* IrY<sub>2</sub>Si<sub>2</sub> in P4/mbm, no. 127: SevenNet-0 (machine-learned potential) minimum optical phonon frequency ω<sub>min</sub> at the Γ point (imaginary modes negative) 53.15 1/cm
* Ti4MoC4 in I4/m: DFT-PBEsol minimum optical phonon frequency ω<sub>min</sub> at the Γ point (imaginary modes negative) 184.3 1/cm
* TiNb2C2 in C2/c: DFT-PBEsol minimum optical phonon frequency ω<sub>min</sub> at the Γ point (imaginary modes negative) 130.3 1/cm
* InAlPSb in P3m1: DFT-PBEsol minimum optical phonon frequency ω<sub>min</sub> at the Γ point (imaginary modes negative) 29.71 1/cm
* RbMgSb in P4/nmm: DFT-PBEsol minimum optical phonon frequency ω<sub>min</sub> at the Γ point (imaginary modes negative) 62.31 1/cm
* Sr2Sn3O8 in C2/m: rigid-ion Morse (force field) minimum optical phonon frequency ω<sub>min</sub> at the Γ point (imaginary modes negative) 103.2 1/cm
* Ag<sub>2</sub>Pd<sub>5</sub>La in I4/mmm, no. 139: MACE-MPA-0 (machine-learned potential) minimum optical phonon frequency ω<sub>min</sub> at the Γ point (imaginary modes negative) 66.64 1/cm
* Zn<sub>2</sub>Rh<sub>3</sub>Zr in P-3m1, no. 164: DFT-PBEsol minimum optical phonon frequency ω<sub>min</sub> at the Γ point (imaginary modes negative) 68.98 1/cm
* Zn<sub>2</sub>TlRbSb<sub>2</sub> in P-3m1, no. 164: DFT-PBEsol minimum optical phonon frequency ω<sub>min</sub> at the Γ point (imaginary modes negative) 38.86 1/cm
* InTi<sub>2</sub> in Cmcm, no. 63: DFT-PBEsol minimum optical phonon frequency ω<sub>min</sub> at the Γ point (imaginary modes negative) 28.45 1/cm
* RhIr<sub>2</sub>Cr in I-4m2, no. 119: MACE-MPA-0 (machine-learned potential) minimum optical phonon frequency ω<sub>min</sub> at the Γ point (imaginary modes negative) 112.0 1/cm
* Hg<sub>2</sub>CdS<sub>3</sub> in Imm2, no. 44: MACE-MPA-0 (machine-learned potential) minimum optical phonon frequency ω<sub>min</sub> at the Γ point (imaginary modes negative) 27.20 1/cm
* Hf2ZrCoCu2Al3 in Amm2: DFT-PBEsol minimum optical phonon frequency ω<sub>min</sub> at the Γ point (imaginary modes negative) 108.1 1/cm
* InZn<sub>2</sub>LaMg in I-4m2, no. 119: DFT-PBEsol minimum optical phonon frequency ω<sub>min</sub> at the Γ point (imaginary modes negative) 88.73 1/cm
* Cu<sub>2</sub>Mg<sub>2</sub>Ca in I4/mmm, no. 139: DFT-PBEsol minimum optical phonon frequency ω<sub>min</sub> at the Γ point (imaginary modes negative) 113.6 1/cm
* NbAlO<sub>4</sub> in P2/c, no. 13: DFT-PBEsol minimum optical phonon frequency ω<sub>min</sub> at the Γ point (imaginary modes negative) 152.5 1/cm
* AlFe<sub>6</sub>Si<sub>5</sub> in Immm, no. 71: PET-OMat-S (machine-learned potential) minimum optical phonon frequency ω<sub>min</sub> at the Γ point (imaginary modes negative) 179.1 1/cm
* Na<sub>3</sub>Ba<sub>3</sub>As<sub>2</sub>Bi in P-62m, no. 189: DFT-PBEsol minimum optical phonon frequency ω<sub>min</sub> at the Γ point (imaginary modes negative) 57.22 1/cm
* ZrSi<sub>2</sub>O<sub>6</sub> in C2/c, no. 15: rigid-ion Morse (force field) minimum optical phonon frequency ω<sub>min</sub> at the Γ point (imaginary modes negative) 139.2 1/cm
* In<sub>3</sub>ZrHf<sub>2</sub> in Cmmm, no. 65: MACE-MPA-0 (machine-learned potential) minimum optical phonon frequency ω<sub>min</sub> at the Γ point (imaginary modes negative) 92.74 1/cm
* Cs2HgBr in Cmcm: PET-MAD-S 1.6 (machine-learned potential) minimum optical phonon frequency ω<sub>min</sub> at the Γ point (imaginary modes negative) 15.18 1/cm
* Rh<sub>5</sub>Ir<sub>3</sub> in P4/mmm, no. 123: DFT-PBEsol minimum optical phonon frequency ω<sub>min</sub> at the Γ point (imaginary modes negative) 70.88 1/cm
* Au4Cu4Ge in I4/mmm: PET-MAD-S 1.6 (machine-learned potential) minimum optical phonon frequency ω<sub>min</sub> at the Γ point (imaginary modes negative) -26.94 1/cm
* Ni<sub>3</sub>Co<sub>2</sub> in R-3m, no. 166: MEAM (force field) minimum optical phonon frequency ω<sub>min</sub> at the Γ point (imaginary modes negative) 91.42 1/cm